First-principles data

compound; symmetry; case; method; remark; result
single Au atom inserted into the a-Si:H network at 10 at.% H; -; averaged over the lowest-energy site in each cell; DD-PBE0 on r2SCAN geometries; "not checked against measurements; a learned potential made the glass"; trap level Et − Ev (1+/1-) 0.59 eV
Zr–Nb pair (neutral atoms, isolated); -; lowest-energy electronic state found; scalar-relativistic r2SCAN; -; "highest occupied one-electron energy level at an internuclear separation of 0.3 Å -2.00 eV; highest occupied one-electron energy level at an internuclear separation of 0.35 Å -2.83 eV; highest occupied one-electron energy level at an internuclear separation of 0.4 Å -2.41 eV; highest occupied one-electron energy level at an internuclear separation of 0.45 Å -2.61 eV; highest occupied one-electron energy level at an internuclear separation of 0.5 Å -2.90 eV; highest occupied one-electron energy level at an internuclear separation of 0.6 Å -3.63 eV"
amorphous oxide with a metal composition of In:Ga:Zn = 4:1:1; -; In atom (bonded to 5 O at 2.08 to 2.17 Å) (the higher in coupling of 2 such), pristine, quenched model 2; HSE06 on r2SCAN geometries; "such values missed their lab check, which had only other elements; a learned potential made the glass"; ¹¹⁵In nuclear quadrupole coupling constant (C_Q) 281 MHz
monoclinic HfO₂; -; Mg_Hf-N_O associate, q = +2, S = 1/2, 3-fold coordinated O site with a mean Hf–O distance of 2.08 Å, approximate C1 symmetry; r2SCAN on HSE06 geometries; -; "total spin population on the Hf atoms 0.05 electrons; total spin population on the Mg atoms 0.02 electrons; total spin population on the N atoms 0.55 electrons; total spin population on the O atoms 0.38 electrons"
α-Al₂O₃; R3̄c; H_O, defect charge -1, off-center H resembling an interstitial next to a vacancy, scattering by free carriers excluded, mean over crystal directions; HSE06 (partly with r2SCAN force constants) + T-matrix and Boltzmann transport; "the same calculation in r2SCAN missed its lab check on dopants that give free carriers; the defect's scattering is probably a little low"; "lattice contribution to the thermal conductivity at 300 K with 1 × 10¹⁷ defects per cm³ 37.3 W/(m K); κ_lat(300 K) at a defect concentration of 1×10¹⁸ cm⁻³ 37.2 W/(m K); phonon thermal conductivity at 300 K and a defect density of 1 × 10¹⁹ cm⁻³ 35.9 W/(m K); kph (300 K, defect conc. 1e20 cm⁻³) 28.5 W/(m K); lattice thermal conductivity at 300 K for a defect concentration of 1 × 10²¹ cm⁻³ 14.3 W/(m K)"
Se–Te pair (neutral atoms, isolated); -; Φ = V/VC, with VC the bare-nucleus Coulomb repulsion, lowest electronic state found; scalar-relativistic r2SCAN; not checked against measurements; "screening function Φ(R = 0.7 Å) 0.0240; screening function Φ(R = 0.8 Å) 0.0167; screening function Φ(R = 0.9 Å) 0.0115; screening function Φ(R = 1 Å) 0.00811; screening function Φ(R = 1.1 Å) 0.00581; screening function Φ(R = 1.2 Å) 0.00420"
Cu self-adatom on fcc Cu(100); -; unreconstructed surface; RPBE + transition-state theory with r2SCAN vibrations; the same calculation in r2SCAN missed its lab check; "log10 of the defect diffusion coefficient in cm²/s at 300 °C -6.7; log₁₀(δD_s / cm³ s⁻¹) at 100 °C -23.9; log₁₀(δD_s / cm³ s⁻¹) at 300 °C -19.0; log₁₀(δD_s / cm³ s⁻¹) at 400 °C -17.6"
a-GaZnO (Ga:Zn = 2:1); -; Ga atom (bonded to 4 O at 1.82 to 1.86 Å) (the lower in coupling of 2 such), pristine, quenched model 1; r²SCAN; "such values missed their lab check; a learned potential made the glass"; "⁷¹Ga quadrupolar coupling constant C_Q -6.0 MHz; quadrupole asymmetry parameter η 0.81"
reaction Al(CH3CH(CH2)CH3)(N(CH3)2)* → Al(N(CH3)2)* + CH3CH(CH2)CH3* on Al/Sc-terminated Al3Sc(111); -; -; r2SCAN+rVV10//rev-vdW-DF2; "the same calculation in rev-vdW-DF2 missed its lab check; the barrier may be too low, as DFT didn't follow the whole path"; activation energy from the adsorbed reactant 1.50 eV
C₂H₂(ads) → CHC(ads) + H(ads) on NiAl(110) with mixed Al/Ni termination; -; -; RPBE//rev-vdW-DF2; not checked against measurements; reaction energy with each species adsorbed separately 0.63 eV
a-InGaZnO₄; -; "Zn atom (neighbours O at 1.87, 1.99 and 2.07 Å; H at 1.72 Å; nearest metal Ga at 2.95 Å; 1.72 Å from the defect) at an O vacancy holding one H (charge 0; as H on metal; the missing O was bonded to 1 Ga and 2 Zn; nearest metals Ga at 1.7 Å, Zn at 2.1 Å, In at 2.6 Å, Zn at 3.0 Å and Zn at 3.4 Å)"; LAK on r2SCAN geometries; "a learned potential made the glass; this form is never the stable one in HSE06"; "s-orbital spin population in the atom's PAW sphere 0.004 electrons; p-projected spin density integrated over the atomic PAW sphere 0.005 electrons; d-orbital spin population in the atom's PAW sphere 0.002 electrons"
β-Si₃N₄(101̄0) with a mixed termination of 4.5 NH₂ nm⁻² and 4.5 NH nm⁻²; -; etch step (*N)3Si(NH2) + HF(g) + NH3(g) → (*N)3SiF + NH3(g) + NH3(g) (HF replacing NH2, with NH3 as the proton's relay), 1.32 nm² surface cell; r2SCAN+rVV10; -; Δμ per cell along the outward normal (final minus initial surface, any gaseous product removed) -0.10 e Å
reaction CH3C* → CH3* + C* on Si-terminated TiSi(210) (axes b < c < a); -; -; harmonic transition-state theory on RPBE//rev-vdW-DF2; the surface itself rearranges; log10 of the reverse rate coefficient in s⁻¹ per surface site at 300 °C, for unit coverages of the reacting species 5.1
reaction of H₃PO₄ with B(OH)₂(NHSiH₃) in aqueous solution to form SiH₃(NH₂) and P(O)(OH)₂(OB(OH)₂); -; undissociated solutes at 1 mol L⁻¹ in pure water, no explicit solvent molecules; r2SCAN-D4/SMD//B3LYP-D4; checked against only a few measurements; free energy of reaction ΔGr (T = 25 °C) -9.9 kJ mol⁻¹
complex of one oxygen vacancy and one added chlorine atom near the boundary between an amorphous Al₂O₃ film and bixbyite-phase In₂O₃(001); -; 0.1 Å deep in a-Al₂O₃, measured from interface 1; HISS; "one site in one model; shallow levels aren't counted"; energetically favored defect charge across the full bandgap of bixbyite In₂O₃ 1 e
4H-SiC; -; B_C-V_C associate, 4H polytype, charge 0, spin 1/2, on the quasi-cubic site of C and the quasi-cubic site of C, about C1 symmetry, nucleus: Si with 3 C at 1.86 to 1.92 Å, 3.01 Å from the atom with the most spin; r2SCAN on HSE06 geometries; "rough, as it's sensitive to the k-mesh; the isotropic part lacks core polarization"; "²⁹Si Fermi contact term -60.8 MHz; ²⁹Si anisotropic HFCC A_aniso (A∥ = A_iso + 2A_aniso) -10.0 MHz"
aluminum nitride (AlN); -; Liᵢ, q = +1; PBEsol; -; "Li–N distance to the 3 nearest N neighbors 1.93 angstrom; Li–N stretching force constant for the 3 nearest N neighbors 2.6 eV/Å²; Li–Al distance to the 3 nearest Al neighbors 2.23 angstrom; Li–Al stretching force constant for the 3 nearest Al neighbors 5.4 eV/Å²; distance from Li to each of its 4th through 6th closest Al neighbors 2.36 angstrom; Li–Al stretching force constant for the 4th to 6th nearest Al atoms 3.9 eV/Å²"
HfO2/SiO2 on Si0.75Ge0.25(001) strained to Si; -; "O atom (bonded to 2 Si at 1.60 to 1.68 Å with an angle of 147°; 2.6 Å from the defect's centre; at the Si0.75Ge0.25/SiO2 interface at the channel's upper face) at interstitial H (charge +1; 0.9 Å into the Si0.75Ge0.25 from the Si0.75Ge0.25/SiO2 interface at the channel's upper face) in a stack"; HSE06 ΔSCF; "atoms' shifts narrowly missed their lab check; one small model of the interface; the alloy is an ordered stand-in"; defect-induced shift in the O 1s binding energy of the same atom 0.97 eV
gas-phase reaction Ru(C2H5)Cp(CO)2 + cyclo[OSiH2OSiH2] → Ru(OSiH2OSiH2CH2CH3)Cp(CO)2; -; "second reactant: a molecular model of a siloxane ring of two Si; surface modeled: silica"; ωB97M-V//ωB97X-D3(BJ); not checked against measurements; "298 K reaction enthalpy -39.0 kJ mol⁻¹; Gibbs free energy of reaction at 100 °C and 1 bar 16.9 kJ mol⁻¹; Gibbs free energy of reaction at 200 °C and 1 bar 33.4 kJ mol⁻¹; Gibbs free energy of reaction at 300 °C and 1 bar 50.0 kJ mol⁻¹; Gibbs free energy of reaction at 400 °C and 1 bar 66.6 kJ mol⁻¹"
an adlayer of acac on Rh(111); -; 1.57 nm² cell, acac: acetylacetonate; rev-vdW-DF2; -; "work function at an adsorbate density of 2.5 nm⁻² 4.24 eV; adsorbate Bader charge, averaged over the adlayer, at 2.5 adsorbates/nm² -0.76 e; work function at an adsorbate density of 3.2 nm⁻² 3.28 eV; adsorbate Bader charge, averaged over the adlayer, at 3.2 adsorbates/nm² -0.51 e; work function at an adsorbate density of 4.5 nm⁻² 3.55 eV; adsorbate Bader charge, averaged over the adlayer, at 4.5 adsorbates/nm² -0.47 e"
tetragonal hafnium vanadium hydride (HfV₂H₄); I4₁/a; structure optimized with r2SCAN; LAK + Boltzmann transport with a constant relaxation time; the same calculation in r2SCAN missed its lab check on Hall coefficients for a constant mean free path; "ordinary Hall effect (OHE) coefficient in a weak a-axis magnetic field at 295 K (negative for electrons) -0.203 ×10⁻¹⁰ m³/C; low-field ordinary RH (295 K, H ∥ c) -1.10 ×10⁻¹⁰ m³/C; ordinary Hall coefficient R0 in the weak-field limit at 295 K, averaged over directions (negative for electron-like carriers) -0.502 ×10⁻¹⁰ m³/C"
gaseous ZnHMe⁺; -; doublet, cation of: hydrido(methyl)zinc; ωB97X-D3(BJ); -; "Zn partial atomic charge (Hirshfeld) 0.69 e; net Hirshfeld charge on the single-atom hydrogen ligand of the central zinc -0.01 e; charge on the methyl ligand from Hirshfeld population analysis 0.32 e; Hirshfeld spin population ρ_spin(Zn) 0.15; Hirshfeld spin population of the monatomic H ligand on the central Zn 0.15; Hirshfeld spin population on the methyl ligand 0.70"
electron-induced dipolar dissociation of gaseous Rh(NH₂)₃ into Rh(NH₂)₂⁺ and NH₂⁻; -; -; PBE0-D3(BJ)//ωB97X-D3(BJ); "not checked against measurements; a ground state's spin is unsure"; thermodynamic threshold (T = 0 K) 9.94 eV
reaction Ru(Me-amd)2(CO)2* → Ru(Me-amd)2(CO)* + CO* on Ru(0001); -; Me-amd: N,N'-dimethylacetamidinate; rev-vdW-DF2; -; "Ru-C bond length in the transition state (breaking bond) 2.44 angstrom; transition-state imaginary-mode wavenumber with immobile slab atoms, sign dropped 124 cm^-1; net atomic Bader charges summed over the adsorbate in the transition state -0.86 e; ΔE_ZPE‡ for the forward reaction -0.01 eV"